Formula & Symmetry & Case & Method & Calculated E_gap [eV] \\
\hline
Pb3CdSeTe3 & Pmmm & -1.2% uniaxial strain along [010] & DFT-PBE & 0.00 \\
NaLiAl2O4 & Pc & +1% biaxial strain in the (100) plane & HSE06@PBE & 5.63 \\